Computed values

Task: estimate the HSE06 on r2SCAN geometries result for an O atom (of a hydroxyl; neighbours Zn at 2.05 Å (which has 4 O), In at 2.12 Å (5 O); H at 0.967 Å; 0.97 Å from the defect) at interstitial H (charge +1; as a hydroxyl; nearest metals In at 2.5 Å, Zn at 2.6 Å, Zn at 2.8 Å, Ga at 2.9 Å and Zn at 3.2 Å) in low-density a-InGaZnO$_{4}$ (ρ = 5.53 g/cm³) (remark: such values missed their lab check; a learned potential made the glass).
Answer: ¹⁷O quadrupole coupling constant (C_Q) -6.33 MHz and asymmetry η$_{Q}$ of the quadrupole coupling tensor 0.56